Simulation summary

With ωB97M-V//PBE0-D3(BJ), we obtain for gaseous Ir(CH2CHCH2)(CO)3 a ground-state spin multiplicity of 1.
With HSE06 on r2SCAN+rVV10 geometries, we obtain for monoclinic P21/c HfO2 (film constrained in plane to the (001) net of the polar phase, biaxially strained by -2%, in its own energetically favored orientation) (remark: not checked against measurements) a highest filled level relative to the polar Pca21 film's (aligned at the anions) of -0.10 eV and a lowest empty level relative to the polar Pca21 film's (aligned at the anions) of -0.44 eV.
With LDA on r2SCAN+rVV10 geometries, we obtain for a shorted capacitor of polar (Pca21) Hf0.5Zr0.5O2 (001) between Mo(110) electrodes (8 cation planes thick, ordered alloy, bcc Mo strained to fit the film, abrupt single-domain model, polarization counted from cubic fluorite, with 1/2 O removed for each outermost cation at its top interface) (remark: not checked against measurements) a difference between the polarities in the two interfaces' mean electron barrier (polarized up minus down) of -0.16 eV and an energy difference between the polarities (polarized up minus down) of 0.15 J/m².
Calculations on [Ir(NO3)(H2O)5]²⁺ in aqueous solution (octahedral, singlet, ligand bound by 1 O; ligand, in any protonation state: nitrate) with ωB97M-V/SMD//B3LYP-D4 with no outer waters yield a HOMO energy of -10.445 eV, a LUMO energy (may be a diffuse state) of 0.282 eV, a continuum solvation energy of -1081.4 kJ/mol and a dipole moment (about the center of mass) of 21.46 D.
Calculations on an O atom (bonded to 1 In, 1 Ga and 1 Zn; 3.18 Å from the defect) at an O vacancy holding two H (charge 0; as two H on metals; the missing O was bonded to 3 In and 1 Ga; nearest metals Ga at 1.9 Å, In at 2.3 Å, In at 2.4 Å, In at 2.8 Å and In at 3.6 Å) in amorphous InGaZnO4 of low density (5.53 g/cm³) with r2SCAN meta-GGA (remark: not checked against measurements; a learned potential made the glass; includes a lasting rearrangement of the glass; with the core hole its sign may differ) yield an initial-state O 1s binding-energy shift (relative to its element's mean in the defect-free film) of -0.34 eV and an initial-state O 1s binding-energy shift (relative to the same atom without the defect) of -0.14 eV.
Calculations on LaPd5 (P6/mmm) (at the r2SCAN equilibrium geometry) with HSE06 hybrid DFT yield a mean Fermi velocity of 5.12 ×10⁵ m/s.
With r2SCAN+rVV10, we obtain for the reaction P-O + HF → P-F + H-O of one molecule with one P-O bond in phosphosilicate glass with one P to eight Si (modelled as Si32P4O74) (at one 1.56 Å bond picked as typical, with the attacked P bonded to 4 O, and the leaving O to 1 P and 1 Si at an angle of 143° to the bond, in the product) (remark: the glass is a bond-switching model) a Bader charge of the attacked P of 3.79 e, a Bader charge of the leaving O of -1.46 e, a Bader charge of the molecule's F of -0.81 e and a Bader charge of the transferred H of 0.65 e.
Calculations on As-doped 2H-WSe2 (P63/mmc, 6.25% of Se sites substituted, 2.0×10²¹ cm⁻³) (layered bulk, neutral dopants in a periodic supercell, undoped r2SCAN+rVV10 lattice parameters, without SOC) with TASK on r2SCAN+rVV10 geometries (remark: not checked against measurements; the sampled k-points may miss some valleys) yield a Fermi level below the valence band edge (undoped host with as many holes in jellium) of 0.468 eV.